{"formula": "La₈Mg₂Al", "sg": "C2/m, No. 12", "xc": "r2SCAN", "volume [Å3/atom]": 33.7}
{"formula": "Tm2Ni3Si5", "sg": "Ibam", "xc": "r2SCAN", "ε2 at 3 eV excluding the intraband (Drude) term": 16, "ε2 at 5 eV excluding the intraband (Drude) term": 11}
{"formula": "La2Au15Sn2", "sg": "R-3m", "xc": "r2SCAN", "unscreened Drude plasma frequency ħω_p [eV]": 3.81, "lowest principal unscreened plasma frequency [eV]": 3.24, "LSPR quality factor −ε′/ε″ (λ = 633 nm)": 0.44, "solar absorptance αs (opaque) [%]": 35, "T_lum (film thickness 10 nm) [%]": 32, "width of the hyperbolic region [eV]": 0.00}
{"formula": "AcMg₂Au", "sg": "Cmcm, No. 63", "xc": "r2SCAN", "average atomic basin volume of actinium from Bader analysis [Å3]": 31.6, "average atomic basin volume of magnesium from Bader analysis [Å3]": 13.7, "average atomic basin volume of gold from Bader analysis [Å3]": 46.2}
{"formula": "ZnSn₃(P₂O₇)₂", "sg": "P2₁/c, No. 14", "xc": "r2SCAN", "computed electronic band gap [eV]": 2.33}
{"formula": "K₂GeF₈", "sg": "C2/m, No. 12", "xc": "r2SCAN", "density of states effective mass for electrons [m_e]": 45, "effective density of states at the conduction band edge at 300 K [cm⁻³]": 7.5e+21, "energy separation to the next conduction band [eV]": 3.73, "mh* [m_e]": 11, "valence band DOS mass [m_e]": 12, "Nv at 300 K [cm⁻³]": 1.1e+21}
{"formula": "C₁₆H₁₉NO₂", "sg": "C2, No. 5", "xc": "r²SCAN+rVV10", "average net Bader charge per C atom [e]": 0.10, "average net Bader charge per H atom [e]": 0.12, "average net Bader charge per O atom [e]": -1.29, "average net Bader charge per N atom [e]": -1.20}
{"formula": "SrNi₃Ti₄O₁₂", "sg": "Im3̄, No. 204", "xc": "r²SCAN+U", "dNN(Ti–O) [angstrom]": 1.97, "dNN(Ni–O) [angstrom]": 2.01, "dNN(Sr–O) [angstrom]": 2.66}